First-principles data

Calculations on a silicon–hafnium defect pair (Si_Zr–Hf_Zr) in baddeleyite (zirconium dioxide) (charge -1, spin 1/2, about C1 symmetry, nucleus: Zr with 7 O at 2.03 to 2.31 Å, 2.93 Å from the atom with the most spin) with r2SCAN on HSE06 geometries (remark: the isotropic part lacks core polarization; in a test radical the isotropic part was over 25% off the all-electron value) yield an anisotropic component (A∥ − A_iso)/2 of the ⁹¹Zr hyperfine tensor of -0.67 MHz.